Within HSE06 ΔSCF on r2SCAN+rVV10 geometries, a surface Ge atom (bonded to 3 Ge, and to C of the adsorbate; 1.5 Å below the adsorbate-free surface's top heavy atom) beside reacted ZnEt2 (split into C2H6OZn (with OH from the slab, on O) and C2H5 (on Ge)) on Ge(100)-2×1 surface saturated with H–Ge–Ge–OH dimers, all oriented the same way within a row (coverage = 0.78/nm2) (remark: its lab check passed, but had no case like this; a 3p hole stands in for the 3d one; other products may be lower) is found to have a Ge 3d5/2 core-level binding energy (CLBE, from the surface's pre-adsorption vacuum level, aligned to one measured peak) of 34.03 eV and a Ge 3d5/2 relative binding energy (substrate line set to zero) of 0.08 eV.